TiSnTaTe6, sheet / GGA-PBEsol (remark: doubtful) / work function 4.84 eV
Ga2Se2Te, sheet / LDA / work function 5.48 eV
NbWSe4, sheet / WC / work function 5.38 eV
HfSnS2Se2, sheet, in-plane uniaxial ε = -3%, ⊥ shortest lattice translation / GGA-PBE (remark: doubtful) / work function 5.84 eV
WReS2Se2, sheet / WC (remark: doubtful) / work function 4.11 eV
SnSTe, sheet / HSE (remark: doubtful: this k-mesh is coarse for a metal) / work function 5.12 eV
Re2S3Se, sheet / GGA-PBE (remark: doubtful) / work function 4.33 eV
ferrous iodide, sheet, biaxially strained in plane by +2% / GGA-PBEsol (remark: not the ground state) / work function 4.92 eV
PdNb2Te6, sheet, biaxially strained in plane by +1.5% / r²SCAN / work function 4.93 eV
V2Se3Te, sheet, -2.4% biaxial strain in its plane / GGA-PBE (remark: doubtful) / work function 4.85 eV
HfVSe4, sheet, uniaxial strain ε_xx = -1%, x ∥ shortest lattice vector / GGA-PBE / work function 5.43 eV
Ta3SnS8, sheet, lattice fixed to that of Ti3SnS8 / GGA-PBEsol / work function 5.16 eV
CrNbSe4, sheet / GGA-PBEsol / work function 5.08 eV
LiSbSe2, sheet, biaxially strained in plane by -1% / GGA-PBEsol (remark: doubtful) / work function 4.49 eV
Lu2CNIBr, sheet / r²SCAN+D3(BJ) (remark: doubtful) / work function 4.67 eV
CoCrS2Cl2, sheet / PBEsol+U (remark: doubtful) / work function 6.13 eV
MoReS4, sheet / r²SCAN / work function 4.64 eV
Nb2Se3S, sheet / MS2 (remark: doubtful) / work function 5.79 eV
Hf3ZrSe4Te4, sheet / GGA-PBE / work function 4.79 eV
TiSnS2Se2, sheet / LDA / work function 6.09 eV
NbS2, sheet / GGA-PBEsol / work function 5.32 eV
arsenic, sheet / LDA (remark: doubtful) / work function 4.10 eV
TiReS4, sheet / GGA-PBE / work function 5.81 eV
titanium(III) fluoride, sheet, biaxially strained in plane by -2% / WC / work function 4.66 eV